Calculated properties

Crystal & Symmetry & Case & Theory & Calculated gap between filled and empty levels [eV] \\
\hline
Cd4S2SeTe & R3m & Al substituting for Cd (next to 1 S and 3 Se), 6.25% Al & DFT (PBEsol) & 0.000 \\
tetragonal ordered In0.5Ga0.25Al0.25Sb & #111 & substitutional Mg on the In site, 12.5% Mg-doped & DFT (PBE) & 0.000 \\
rhombohedral ordered Ga3.5Al0.5NP3 & #160 & substitutional Zn on the Ga site (site 2 of 7), 4.76% Zn-doped & r2SCAN meta-GGA & 0.000 \\
Bi2InSbTe6 & - & neutral Te vacancy (next to 1 Bi and 2 Sb) in a sheet, simulation box of 20 atoms & PBE0@PBE & 0.923 \\